- amorphous Ga20S44Se36: r²SCAN+rVV10 (remark: a learned potential made the glass; its conductivities tend to be high) Cahill-Pohl lower limit to the thermal conductivity at 300 K 0.34 W/m-K, high-temperature minimum thermal conductivity (Cahill model) 0.35 W/m-K, v_L 2.64 km s⁻¹, transverse speed of sound 1.45 km s⁻¹
- amorphous Ge26Ga8Te66: r²SCAN+rVV10 (remark: a learned potential made the glass; its conductivities tend to be high) Cahill-Pohl lower limit to the thermal conductivity at 300 K 0.26 W/m-K, high-temperature minimum thermal conductivity (Cahill model) 0.26 W/m-K, v_L 2.34 km s⁻¹, transverse speed of sound 1.28 km s⁻¹
- amorphous In20Ge17Te63: r²SCAN+rVV10 (remark: a learned potential made the glass; its conductivities tend to be high) Cahill-Pohl lower limit to the thermal conductivity at 300 K 0.26 W/m-K, high-temperature minimum thermal conductivity (Cahill model) 0.27 W/m-K, v_L 2.39 km s⁻¹, transverse speed of sound 1.31 km s⁻¹
- amorphous As49Sb16S22Se13: r²SCAN+rVV10 (remark: a learned potential made the glass; its conductivities tend to be high) Cahill-Pohl lower limit to the thermal conductivity at 300 K 0.32 W/m-K, high-temperature minimum thermal conductivity (Cahill model) 0.32 W/m-K, v_L 2.51 km s⁻¹, transverse speed of sound 1.36 km s⁻¹
- amorphous 80.2ZrO2–19.8Al2O3 (mol%): r²SCAN+rVV10 (remark: a learned potential made the glass) Cahill-Pohl lower limit to the thermal conductivity at 300 K 1.2 W/m-K, high-temperature minimum thermal conductivity (Cahill model) 1.4 W/m-K, v_L 6.31 km s⁻¹, transverse speed of sound 3.31 km s⁻¹
- amorphous Sb45Se55: r²SCAN+rVV10 (remark: a learned potential made the glass; its conductivities tend to be high) Cahill-Pohl lower limit to the thermal conductivity at 300 K 0.25 W/m-K, high-temperature minimum thermal conductivity (Cahill model) 0.26 W/m-K, v_L 2.23 km s⁻¹, transverse speed of sound 1.17 km s⁻¹
- amorphous 66SnO2–25MgO–9SiO2 (mol%): r²SCAN+rVV10 (remark: a learned potential made the glass) Cahill-Pohl lower limit to the thermal conductivity at 300 K 1.0 W/m-K, high-temperature minimum thermal conductivity (Cahill model) 1.1 W/m-K, v_L 5.35 km s⁻¹, transverse speed of sound 2.85 km s⁻¹
- amorphous Ga21Te79: r²SCAN+rVV10 (remark: a learned potential made the glass; its conductivities tend to be high) Cahill-Pohl lower limit to the thermal conductivity at 300 K 0.25 W/m-K, high-temperature minimum thermal conductivity (Cahill model) 0.25 W/m-K, v_L 2.27 km s⁻¹, transverse speed of sound 1.25 km s⁻¹